Simulation summary

compound & space group & system & method & longest Bi–neighbour distance in the first coordination sphere [Å] & ε$_⊥$ (normal to the (100) plane) [%] \\
\hline
BiO2 & C2/c & +3% biaxial strain in the (100) plane & HSE06 & 2.335 & 1.052 \\